Compound; Symmetry; System; Method; Mean atomic volume [Å^3/atom]
tetragonal Si3C2Ge; I-4m2; -1.6% uniaxial strain along [110]; GGA-PBEsol; 13.0